compound & symmetry & system & method & average Poisson strain [%] \\
\hline
In2PAs & I-42d & +0.5% uniaxial strain along [001] & PBE & -0.175 \\
alpha-trisilicon tetranitride & P31c & +1% uniaxial deformation along [1-100] & PBEsol & -0.242 \\